Mg diffusion along the Σ5 (310)[001] symmetric tilt grain boundary in fcc Cu by GGA-PBEsol (remark: the same calculation in r2SCAN missed its lab check) -> energy penalty for substitutional occupancy by Mg relative to its most stable state there 0.00 eV, relative stability of the Mg_Cu–V_Cu pair (energy above the most stable Mg state there) 0.46 eV, relative stability of the Mg interstitial/interstitialcy (energy above the lowest-energy Mg state there) 0.23 eV